Crystal; Symmetry; System; Functional; Smallest-magnitude principal value of the ¹⁷O hyperfine tensor [MHz]; ¹⁷O A-tensor eigenvalue of intermediate magnitude [MHz]; Largest-magnitude principal value of the ¹⁷O hyperfine tensor [MHz]; Core correction A1c to the ¹⁷O Fermi-contact hyperfine coupling [MHz]
monoclinic ZrO2; P21/c; C on O's site next to N on O's site, charge +2, spin 1/2, on the O site with 3 Zr at a mean 2.09 Å and the O site with 3 Zr at a mean 2.09 Å, about C1 symmetry, nucleus: O with 4 Zr at 2.13 to 2.29 Å, 2.61 Å from the atom with the most spin; HSE06; -8.98; -9.05; -16.4; 1.58